At the a collision-limit estimate on ωB97M-V//PBE0-D3(BJ) level, the gas-phase reaction W(CO)3 → W(CO)2 + CO (remark: not checked against measurements) shows a log10 of the upper limit to the high-pressure-limit rate constant (s⁻¹) at 200 °C of -8.2, a log10 of the upper limit to the high-pressure-limit rate constant (s⁻¹) at 300 °C of -3.5 and a log10 of the upper limit to the high-pressure-limit rate constant (s⁻¹) at 400 °C of -0.2.
According to a collision-limit estimate on ωB97M(2)//PBE0-D3(BJ), the gas-phase reaction [Hf(NH2)4]2 → 2 Hf(NH2)4 (remark: not checked against measurements) has a log10 of the upper limit to the high-pressure-limit rate constant (s⁻¹) at 200 °C of 1.6, a log10 of the upper limit to the high-pressure-limit rate constant (s⁻¹) at 300 °C of 5.0 and a log10 of the upper limit to the high-pressure-limit rate constant (s⁻¹) at 400 °C of 7.4.